Simulation summary

Compound & Symmetry & Functional & Energy separation ΔE to the next valence band [eV] \\
\hline
Ba$_2$Ti$_3$S$_8$ & C2/m, No. 12 & r²SCAN+rVV10 & 0.03 \\
Na2CaOsO6 & P21/c & r²SCAN & 0.00 \\
Lu$_2$PoO$_2$ & I4/mmm, No. 139 & r²SCAN & 2.04 \\
NASICON-type silver titanium phosphate & - & r²SCAN & 0.00 \\
RbAs$_4$O$_6$I & P6/mmm, No. 191 & r²SCAN+rVV10 & 1.14 \\
K2BiInO4 & P2/m & r²SCAN & 1.48 \\
ScGaS2 & P63/mmc & r²SCAN & 1.52 \\
Na$_3$AgHf$_2$Se$_6$ & C2/m, No. 12 & r²SCAN & 0.37 \\